Calculated properties

At the r2SCAN meta-GGA level, a neutral indium-on-titanium antisite defect (In_Ti) in Hf2Ti4In2C (I4/mmm, no. 139) (36-site supercell) shows an average outward displacement of the defect's nearest neighbors of 0.033 angstrom and a maximum host-atom displacement Δr_max of 0.072 angstrom.
According to HSE06 hybrid DFT, a neutral hydrogen-site vacancy (V_H) (site 4 of 4) in ZnN2H4Te (P21, no. 4) (32-site supercell) has an average outward displacement of the defect's nearest neighbors of 0.332 angstrom and a maximum host-atom displacement Δr_max of 0.690 angstrom.